Compound, Case, Theory, Remark, Result
Cl_i in amorphous InGaZnO4 with a low mass density of 4.75 g/cm³, "EF at the CBM, referenced to ½Cl2", r2SCAN meta-GGA, a learned potential made the glass; not checked against measurements, SD of E_form over sites (charge state -1) 0.25 eV
F on O's site in amorphous Ga-Zn oxide (Ga:Zn = 1:2), "Fermi level at the conduction band minimum, against ½F2 and ½O2", HSE06 (relaxed in HSE06), "a learned potential made the glass; not checked against measurements; some of its traps are shallow in r2SCAN, and may ionise in a larger cell", SD of E_form over sites (charge state -1) 0.45 eV
an O vacancy holding one H in amorphous Sn-Zn oxide (Sn:Zn = 1:2), "Fermi level at the conduction band minimum, against ½O2 and ½H2", DD-PBE0, "a learned potential made the glass; not checked against measurements; some of its traps are shallow in r2SCAN, and may ionise in a larger cell", SD of E_form over sites (charge state -1) 0.56 eV
"V_O filled by one H in amorphous In-Ta-O, In:Ta = 5:1", "EF − E_CBM = 0, vs. ½O2 and ½H2", HSE06 (relaxed in HSE06), "a learned potential made the glass; not checked against measurements; single trapped electrons weren't searched, and may be lower in hybrids", SD of E_form over sites (charge state +1) 0.52 eV